## hexagonal Zr3AsTe3(20-21) surface (P63/m)
DFT-PBEsol results
surface energy γ: 0.9 J/m^2

## monoclinic W2N3(1 3 -2) surface (Cm)
DFT (r2SCAN) results
surface energy γ: 2.6 J/m^2

## orthorhombic Ba2MgP2(0 0 1) surface (Cmc21)
r2SCAN+rVV10 results
remark: may be polar
surface energy γ: 0.8 J/m^2

## TmRuZn (Imma), (001) surface
DFT (r2SCAN) results
surface energy γ: 1.6 J/m^2

## tetragonal SrNiSn3(1 1 2) surface (I4mm), spin polarisation off
DFT (r2SCAN) results
surface energy γ: 0.7 J/m^2

## orthorhombic BaAlF5(1 0 0) surface (P212121)
DFT (r2SCAN) results
surface energy γ: 0.6 J/m^2

## orthorhombic Y2ReC2(0 1 1) surface (Pnma)
r2SCAN+rVV10 results
surface energy γ: 2.0 J/m^2

## monoclinic SrSn(PO4)2(0 0 1) surface (C2/m)
r2SCAN+rVV10 results
surface energy γ: 1.0 J/m^2

## stannite-type Cu2CdSiTe4(1 0 3) surface
DFT (r2SCAN) results
surface energy γ: 0.4 J/m^2

## triclinic Mg8AlSb7F40(1 0 1) surface (P1)
DFT (r2SCAN) results
surface energy γ: 0.5 J/m^2

## tetragonal Sc3InS6(1 1 0) surface (I41/amd)
DFT (r2SCAN) results
surface energy γ: 0.5 J/m^2

## cubic LuRh3B(2 2 1) surface (Pm-3m)
DFT-PBEsol results
surface energy γ: 2.6 J/m^2

## hexagonal RbGe3NbO9(10-11) surface (P-6c2)
DFT (r2SCAN) results
remark: may be polar
surface energy γ: 1.1 J/m^2

## tetragonal Mn2Ni(1 1 0) surface (I4/mmm)
DFT (r2SCAN) results
remark: perhaps lowered by a distortion
surface energy γ: 1.6 J/m^2

## orthorhombic BaAg(1 0 2) surface (Pnma)
DFT (r2SCAN) results
surface energy γ: 0.4 J/m^2

## cubic Fe2HfAl(2 2 1) surface (Fm-3m)
DFT (r2SCAN) results
surface energy γ: 2.1 J/m^2

## fcc In(1 1 0) surface
DFT (r2SCAN) results
surface energy γ: 0.4 J/m^2
experimental value: In (phase not stated): mean surface energy = 0.674 J/m² (high temperature, printed temperature unit doubtful)

## cubic YHf3Ir2(3 1 1) surface (Fd-3m)
DFT (r2SCAN) results
surface energy γ: 1.7 J/m^2

## Ag2CdSiSe2S2 (Pc), (010) surface
DFT (r2SCAN) results
surface energy γ: 0.2 J/m^2

## orthorhombic TiTa3Nb2(1 0 0) surface (Cmmm)
DFT-PBEsol results
surface energy γ: 2.4 J/m^2

## TaMoB (P4/mbm), (001) surface
DFT (r2SCAN) results
surface energy γ: 3.0 J/m^2

## orthorhombic BaAg2Te2(1 1 1) surface (Pnma)
r2SCAN+rVV10 results
surface energy γ: 0.6 J/m^2

## orthorhombic CsAsTeO6(1 0 3) surface (Imma)
DFT (r2SCAN) results
surface energy γ: 0.9 J/m^2

## monoclinic CaPb7Ti12O32(0 1 0) surface (Cm)
r2SCAN+rVV10 results
surface energy γ: 1.2 J/m^2